Computed values

Within DD-PBE0 on HSE06 geometries, Ag on Si's site in 3C-SiC in F-43m (3C polytype, charge 0, spin 3/2, about Td symmetry, nucleus: Ag with 4 C at 2.14 Å, part of the defect and with the most spin) (remark: transition-metal guests' couplings missed their lab check; the orbital term is left out, and may be large) is found to have an anisotropic ¹⁰⁷Ag hyperfine constant b (A$_∥$ = a + 2b) of 0.00 MHz. Within PBEsol on HSE06 geometries, an Ag-for-Si substitution (Ag$_\text{Si}$) in beta-silicon nitride (charge -1, spin 1, about Cs symmetry, nucleus: Ag with 4 N at 2.02 to 2.08 Å, part of the defect and with the most spin) (remark: transition-metal guests' couplings missed their lab check; the orbital term is left out, and may be large) is found to have an anisotropic ¹⁰⁷Ag hyperfine constant b (A$_∥$ = a + 2b) of -7.37 MHz.